DFT results

formula, system, theory, remark, O–Ga bond length [Å], O–C bond length to the adsorbate [Å]
clean amorphous InGaZnO4, "surface O atom (bonded to Ga, and to C of the adsorbate; 0.3 Å above the adsorbate-free surface's top heavy atom) beside intact adsorbed C2H4, coverage 0.86 per nm²", r2SCAN+rVV10, "one small patch, and a learned potential made the glass; a bond of the surface opens", 1.79, 1.41